Computed values

Formula; Symmetry; Case; Theory; Result
Sc2Mg2Cd3Zn; P-4m2; -; r²SCAN; ΔEf -0.28 eV/atom
LuBr2F; Immm; -; r²SCAN; "highest zone-centre vibrational wavenumber excluding the longitudinal-optical (LO) shift 423 cm^-1; wavenumber of the most intense Raman band in the 120–400 cm⁻¹ region 163 cm^-1; absolute Raman efficiency of the dominant line in the 120–400 cm⁻¹ window 125.0 10⁻⁹ per cm and steradian; total Raman scattering efficiency in the 120–400 cm⁻¹ range (excluding LO modes) 126.1 10⁻⁹ per cm and steradian; peak area of the strongest Raman mode in the 120–400 cm⁻¹ region normalized to the area of the entire spectrum 47 %"
PdInSb; I4/mmm; -; r²SCAN; "D_calc 8.52 g/cm3; formation energy with respect to competing phases 127 meV atom⁻¹; cohesion energy 3.32 eV/atom; electronic density of states at the Fermi level N(EF) 0.32 per eV per atom"
MgB2O4; P21/c; -; HSE; calculated Eg 8.10 eV
Ca2H2(CN2); P-3m1; -; r2SCAN+rVV10; "D_calc 2.10 g/cm3; formation energy with respect to competing phases 22 meV atom⁻¹; cohesion energy 4.65 eV/atom"
MAX-phase Ta2GaC; -; -; PBEsol with the coupling to phonons; Sommerfeld coefficient 5.10 mJ/(mol K²)
CsRbPdC2; P3m1; start: r²SCAN; GW (G0W0 from r2SCAN); calculated Eg 2.77 eV
ScTaN2; P63/mmc; -; r²SCAN; "D_calc 9.83 g/cm3; cohesion energy 7.26 eV/atom"
Cs2GeF6; Fm-3m; -; HSE; ε(0) 6.0
GaAl3O6; R3; -; r²SCAN; ΔEf -2.99 eV/atom
LiRu3Al4; P4/mmm; -; phonons alone in r2SCAN, at 300 K; r2SCAN electron mean free path at 300 K 8.5 nm
Dion–Jacobson layered perovskite CsBa2Nb3O10; -; -; r²SCAN; "conduction-band density of states effective mass 0.88 m_0; lightest principal electron mass 0.31 m_0; energy of the next band above the CBM at the same k-point, relative to the CBM 0.54 eV; hole DOS mass 3.64 m_0; lowest hole effective mass in any crystal direction 1.31 m_0; VB1–VB2 splitting at the VBM 0.00 eV"